Computed values

According to r2SCAN, the point defect W<sub>Hf</sub> in monoclinic hafnium(IV) oxide (P2<sub>1</sub>/c) (net charge +2 e) (remark: such values missed their lab check) has an initial-state O 1s binding-energy shift from the perfect crystal (one atom 2.2 Å from the defect's centre, the higher in value of 2 sorts there) of 0.87 eV and an initial-state O 1s binding-energy shift from the perfect crystal (one atom 3.6 Å from the defect's centre) of 0.36 eV.
According to r2SCAN, the point defect Hf<sub>Si</sub> in quartz (silicon(IV) oxide) (P3<sub>2</sub>21) (net charge 0 e) (remark: such values missed their lab check) has an initial-state O 1s binding-energy shift from the perfect crystal (mean over 4 atoms 1.9 Å from the defect's centre) of -0.37 eV, an initial-state O 1s binding-energy shift from the perfect crystal (one atom 3.4 Å from the defect's centre) of 0.17 eV, an initial-state O 1s binding-energy shift from the perfect crystal (one atom 3.5 Å from the defect's centre, the lower in value of 2 sorts there) of 0.08 eV, an initial-state O 1s binding-energy shift from the perfect crystal (one atom 3.5 Å from the defect's centre, the higher in value of 2 sorts there) of 0.16 eV, an initial-state O 1s binding-energy shift from the perfect crystal (mean over 2 atoms 3.6 Å from the defect's centre, the lower in value of 2 sorts there) of -0.01 eV and an initial-state O 1s binding-energy shift from the perfect crystal (one atom 3.6 Å from the defect's centre, the higher in value of 2 sorts there) of 0.06 eV.